First-principles data

r2SCAN+rVV10 gives Na2HfO3 (space group C2/m) an incompressibility of 98 GPa. r2SCAN+rVV10 gives Cs2BiS2 (space group #7) an incompressibility of 15 GPa. r2SCAN meta-GGA gives Mo3ZnSi5 (space group #43) an incompressibility of 202 GPa. r2SCAN+rVV10 gives PbFCl-type dysprosium oxychloride an incompressibility of 93 GPa. DFT (PBEsol) predicts that Bi6Cu5O12 (space group P-1) has an incompressibility of 49 GPa. DFT (PBEsol) predicts that Cr4ZrN5 (space group #87) has an incompressibility of 265 GPa. r2SCAN meta-GGA gives Zr5AsP3 (space group #8) an incompressibility of 105 GPa. r2SCAN meta-GGA predicts that rhombohedral perovskite BiAlO3 has an incompressibility of 133 GPa. r2SCAN meta-GGA predicts that NiIrSb2 (space group P-3m1) has an incompressibility of 143 GPa. r2SCAN+rVV10 gives SrTh2SiBiSb (space group #156) an incompressibility of 61 GPa. r2SCAN meta-GGA gives CaGeB2O6 (space group #15) an incompressibility of 208 GPa. r2SCAN meta-GGA gives KBa3Sr2Mn6O18 (space group #193) an incompressibility of 130 GPa.